PBEsol run on In3AlGaP2As3 (Pm), -2.4% uniaxial strain along [001] finished: average volume per atom = 24.6 A^3/atom